DFT results

wurtzite CoO(0001) with 5.7 bridging OH per nm² (a model of cobalt's native oxide), reaction C4H12NOSi* + H2 → C4H13NOSi + H* at a full inhibitor layer of bis(dimethylamino)dimethylsilane (bound by SiMe2(NMe2)2 + H* → SiC4H12N* + C2H7N; 2.8 per nm²), 1.40 nm² cell; HSE06-D3(BJ)//r2SCAN+rVV10 (remark: r2SCAN+rVV10 missed its lab check on layers' densities and losses); activation barrier (from the adsorbed state): 0.81 eV; transition-state energy (relative to the separated reactants): 0.74 eV; reaction energy (from the separated reactants to the adsorbed products): 0.66 eV; reaction energy (from the separated reactants to the separated products): 1.73 eV; desorption energy of the gaseous product: 1.07 eV